Computed values

| crystal | space group | case | method | remark | result |
|---|---|---|---|---|---|
| CuAl2 | I4/mcm | vacancy-mediated gallium diffusion, on the Al sublattice, in a pair with one Al vacancy | RPBE on r²SCAN geometries | the same calculation in r2SCAN missed its lab check; an upper bound | Ea for diffusion at constant cv 0.52 eV |
| bare m-HfO2(001) + 2.8 HF(ads)/nm² in a rearranged geometry | - | 1.05 nm² slab cell | rev-vdW-DF2//r²SCAN+rVV10 | a rebuilt layer, which a real surface needn't reach | vacuum level offset between the modified and unmodified surfaces (modified minus unmodified), referenced to the bulk-like region of the slab -0.58 eV |
| amorphous SiO2 film surface with an areal OH density of 4.1/nm² | - | reaction O-[C4H12NSi]* + HfCpCl3 → O-Hf(C5H5)Cl2* + [C4H12NSi]Cl (HfCpCl3 = trichloro(cyclopentadienyl)hafnium) at a full inhibitor layer of bis(dimethylamino)dimethylsilane (bound by SiMe2(NMe2)2 + H* → SiC4H12N* + C2H7N; 2.1 per nm²), lateral cell area 1.45 nm², under 10 Pa of gas | transition-state theory on r²SCAN+rVV10 | not checked against measurements; one patch of a glass that a learned potential made; the slab has a lower form; with estimated vibrations | log10(A / s⁻¹) for the reaction from the adsorbed state at 250 °C 11.2; log10 k_fwd (k_fwd in s⁻¹, adsorbed reactant) at 250 °C -10.7 |
| gaseous ZnCl(iPr-amd) | - | name: chloro(N,N'-diisopropylacetamidinato)zinc | ωB97M-V without VV10//ωB97X-D3(BJ) | - | total dipole moment 5.59 D |
| copper diffusion along the (11-23)[1-100] symmetric tilt grain boundary in hexagonal close-packed ruthenium | - | - | r²SCAN | this method missed its lab check | Q along [1-100] (formation + migration) 1.85 eV; Q along [11-2-2] (formation + migration) 2.60 eV; activation energy difference relative to bulk diffusion, along the easiest direction -2.89 eV; lowest grain-boundary diffusion activation energy relative to bulk, including the segregation energy -3.58 eV |
| am-InGaZnO4 | - | O atom (neighbours Ga at 1.90 Å (which has 4 O), Ga at 1.90 Å (4 O), Zn at 2.09 Å (4 O), Zn at 2.20 Å (5 O); 2.72 Å from the defect) at an O vacancy (charge +2; the missing O was bonded to 1 Ga and 3 Zn; nearest metals Zn at 2.1 Å, Zn at 2.6 Å, Zn at 2.7 Å, Ga at 2.9 Å and In at 3.5 Å), 1 eV broadening, energies calibrated against the measured ZnO peak | r²SCAN with half a core hole | not checked against measurements; a learned potential made the glass | O K-edge XANES peak height (absolute cross section, peak 1 of 3) 0.97 Mb; σ_abs at O K-edge peak 2 of 3 1.08 Mb; O K-edge XAS peak height (absolute cross section, 3rd of 3 peaks) 0.71 Mb |
| [Cu(C4H5O6)(H2O)5]⁺(aq) ⇌ [Cu(C4H4O6)(H2O)3](aq) + 2 H2O + H⁺(aq) | - | ligand, in any protonation state: L-tartrate | ωB97M-V/SMD//B3LYP-D4 with 12 explicit outer waters | this method missed its lab check; the method's mean absolute error on like measurements is 1.6 log units | acid dissociation constant (pKa) at 25 °C -4.4; ΔG°_rxn(25 °C) -25.0 kJ mol⁻¹ |
| HBr adsorbed on Cl-terminated Si(100)-(2×1) with one Cl per dimer atom | - | associative (non-dissociative) adsorption at 0.85 nm⁻² | r²SCAN+rVV10 | - | shortest adsorbate-surface H(ads)···Cl(surf) contact (non-bonded) 2.97 Å; largest Br-H bond length change upon adsorption 0.002 Å |
| Sc- and W-codoped o-Hf0.5Zr0.5O2 (Pca2₁), Sc at 6.25% and W at 3.12% of the cation sublattice | - | fully relaxed, single Zr15Hf14Sc2WO64 SQS | PBEsol | not checked against measurements | direction-averaged optical permittivity 5.41 |
| a-Si3N4 with 4.3 NH2 sites and 4.3 NH sites per nm² of surface | - | Hf atom (in C6H18HfN3; bonded to 3 N, and to 2 N of the surface) of the adsorbed product of the step N-H* + Hf(NMe2)4 → N-Hf(NMe2)3* + HNMe2, adsorbed at an areal density of 0.86/nm² | PBEsol ΔSCF on r²SCAN+rVV10 geometries | its lab check passed, but had no case like this; one small patch, and a learned potential made the glass; the surface is metastable, as it has a lower form; its calibration, in a metal, may not carry over; the product may have lower forms; less sure for a transition metal in a compound | EB(Hf 4f7/2) (adsorbate-free surface E_vac = 0, calibrated to one experimental line) 19.43 eV |
| the gas-phase dissociation TiMeCl2⁺ → TiMeCl + Cl⁺ | - | - | ωB97M-V//ωB97X-D3(BJ) | not checked against measurements | ΔE_diss(0 K) 9.31 eV |
| reaction CH3CH(CH3)NC(CH3)(O)NCH(CH3)CH3* → iPr-amd* + O* on Cu(111) | - | iPr-amd: N,N'-diisopropylacetamidinate | rev-vdW-DF2 | not checked against measurements | energy change of the surface reaction, each species adsorbed on its own -1.34 eV |
| reaction PhMe* + O* → cyclo[C(CH2)CHCHCHCHCH]* + OH* on Mo(110) | - | - | harmonic transition-state theory on r²SCAN+rVV10//rev-vdW-DF2 | the same calculation in rev-vdW-DF2 missed its lab check on barriers | log10 of the site-normalized forward rate constant in s⁻¹ at unit coverages, 200 °C 1.0; log10 of the site-normalized forward rate constant in s⁻¹ at unit coverages, 300 °C 3.0; log10 of the site-normalized forward rate constant in s⁻¹ at unit coverages, 400 °C 4.4; log₁₀(k_−1/s⁻¹), reverse step, per site with θ = 1 for each reacting adsorbate, T = 300 °C 5.2 |
| hydroxylated anatase TiO2(001) slab with 4.7 terminally bound OH per nm² of surface | - | C atom (in C2H5Zn; bonded to 2 H, C and Zn) of the adsorbed product of the step O-H* + ZnEt2 → O-ZnEt* + C2H6, adsorbed at an areal density of 0.78/nm² | HSE06 ΔSCF on r²SCAN+rVV10 geometries | not checked against measurements; the real surface's full reconstruction is left out; the product may have lower forms | core-level C 1s binding-energy shift (relative to C bonded to 2 H, C and Zn in gaseous ZnEt2) -0.59 eV |
| gaseous WF5(SMe) | - | name: pentafluoro(methanethiolato)tungsten | ωB97X-D3(BJ) | - | zero-point energy EZP 1.413 eV |
| individual N2 molecule on an unsupported graphene monolayer containing a single-ring six-vacancy cluster with 6 N_C substitutions on its rim | - | - | rev-vdW-DF2 on r²SCAN+rVV10 geometries | r2SCAN+rVV10 missed its lab check on the few such cases measured; partly strain, at r2SCAN+rVV10's lattice constant | energy of the penetration transition state with respect to the free gas 0.41 eV; barrier to pass through the sheet from its deepest physisorption well 0.58 eV |
| gas-phase dissociation GeH3(NMe2) → GeH2(NMe2) + H | - | - | CCSD(T)//ωB97X-D3(BJ) | not checked against measurements | BDE at 0 K 3.40 eV |
| asymmetric 50.1° grain boundary (2 -3 0)/(-2 8 -7) (Σ39) in fcc Ir | - | - | PBEsol | not checked against measurements | grain-boundary energy γGB 2.04 J m⁻² |
| wurtzite GaN doped with 33.3% Y on the cation sites | - | (0001) film with εxx = εyy = 0% in the film plane, one Ga32Y16N48 SQS supercell, all dipoles reversed together via the layered hexagonal structure | r²SCAN+rVV10 | - | spontaneous polarization Ps (half the switched charge along c) 106.1 μC/cm²; mean anion displacement relative to the cations 1.164 Å; average dynamical charge per anion along the switching path -3.01 e |
| an isolated pair of neutral Br and Rh atoms | - | lowest electronic state found, head-on collision, by centre-of-mass energy | scalar-relativistic CCSD(T) | not checked against measurements | minimum approach distance at an energy of 1000 eV 0.643 Å; minimum approach distance at an energy of 3000 eV 0.4622 Å |
| MoOCl3(ads) on Mo5Si3(110) with Si termination | - | - | optB88-vdW//rev-vdW-DF2 | the same calculation in rev-vdW-DF2 missed its lab check on binding energies; a bond is so stretched that an adsorbate may be little more than its pieces | ΔG of adsorption at 200 °C and a pressure of 10 Pa, harmonic adsorbate model -1.76 eV; ΔG of adsorption at 300 °C and a pressure of 10 Pa, harmonic adsorbate model -1.44 eV; ΔG of adsorption at 400 °C and a pressure of 10 Pa, harmonic adsorbate model -1.13 eV |
| polar orthorhombic HfO2 with Ce substituting for 12.5% of the cations | - | fully relaxed, single Hf28Ce4O64 SQS | HSE06 | - | average clamped static dielectric constant 23.4; long-axis (a) static dielectric constant, strain-clamped 20.3; ε22^S (static) 24.7; static relative permittivity εr along the polar c-axis at constant strain 25.1 |
| SrTiO3/CaTiO3 superlattice (perovskite structure, (111) orientation) | - | 2 + 2 cation layers per period, relaxed at zero stress, P1 | HSE06 on r²SCAN+rVV10 geometries | not checked against measurements | computed energy gap 3.76 eV |